{"compound": "cubic GaAs", "system": "As vacancy (V_{As}), charge 0, spin 1/2, about Cs symmetry, nucleus: As with 4 Ga at 2.44 to 2.51 Å, 5.99 Å from the atom with the most spin, mean of 2 alike", "method": "DFT-HSE06", "remark": "this charge is never the stable one; the isotropic part lacks core polarization; in a test radical the isotropic part was over 25% off the all-electron value", "isotropic ⁷⁵As hyperfine coupling a [MHz]": 114, "axial ⁷⁵As hyperfine coupling b (A∥ = a + 2b) [MHz]": 7.28}